Q: What does HSE06 on r2SCAN geometries give for the anti-phase boundary on the (110) plane in gallium arsenide (GaAs) in F-43m, no. 216 (after lateral rigid-body translation from the ideal structure, 2% in-plane biaxial tensile strain, fault spacing 30 Å) (remark: not checked against measurements)?
A: The calculated narrowing of the energy gap Eg is 0.252 eV, the ΔEv relative to the perfect crystal is 0.250 eV, the CBM shift relative to the perfect crystal is -0.002 eV and the calculated bandgap of the fault-free crystal is 0.939 eV.

Task: estimate the TASK on r2SCAN geometries result for the (111) coherent twin boundary in indium phosphide (InP) in F-43m, no. 216 (rotational twin, εzz = +3% (z normal to the twin plane), with the work term at that fixed stress included, one twin every 35 Å) (remark: not checked against measurements; a shift away from the gap comes only from the repetition).
Answer: calculated narrowing of the energy gap Eg -0.005 eV, ΔEv relative to the perfect crystal 0.004 eV and CBM shift relative to the perfect crystal 0.008 eV

Task: estimate the TASK on r2SCAN geometries result for the I1 stacking fault on (0001) in InN in P63mc (under 2% compressive biaxial strain in the plane, repeated every 49 Å) (remark: not checked against measurements).
Answer: calculated narrowing of the energy gap Eg 0.022 eV, ΔEv relative to the perfect crystal 0.010 eV and CBM shift relative to the perfect crystal -0.013 eV

Q: What does HSE06 on r2SCAN geometries give for the IDB* inversion domain boundary on (10-10) in aluminum nitride (AlN) in P63mc, no. 186 (normal strain of −3% across the plane (negative = compressive), σ⊥ held at the resulting value and its work included, one per 28 Å in a periodic cell) (remark: not checked against measurements)?
A: The calculated narrowing of the energy gap Eg is 0.111 eV, the ΔEv relative to the perfect crystal is 0.097 eV, the CBM shift relative to the perfect crystal is -0.015 eV and the calculated bandgap of the fault-free crystal is 5.956 eV.